Formula & System & Theory & Result \\
\hline
gaseous Fe(CO)4(PMe3)⁺ & doublet, cation of: tetracarbonyl(trimethylphosphine)iron & ωB97X-D3(BJ) & max Hirshfeld ρ_spin on one CO ligand 0.05; spin population on PMe₃ (Hirshfeld) 0.01 \\
gaseous Cr(CO)5(PF3)⁻ & doublet, anion of: pentacarbonyl(trifluorophosphine)chromium & ωB97X-D3(BJ) & max Hirshfeld ρ_spin on one CO ligand 0.01; trifluorophosphine ligand spin population (Hirshfeld) 0.85 \\